Calculated properties

* Na3Ag2AuF6 (space group No. 12), +1.6% biaxial strain in the (001) plane: DFT (r2SCAN) softest optical mode frequency at q = 0 (negative if unstable) 34.17 1/cm, mean clamped-ion dielectric constant 3.137, n_avg (long-wavelength limit, mean over directions) 1.771
* chalcopyrite copper gallium telluride (space group No. 122), +3% uniaxial strain along [100], other dimensions held: DFT (r2SCAN) (remark: without LO-TO splitting) highest optical phonon frequency at Γ 197 1/cm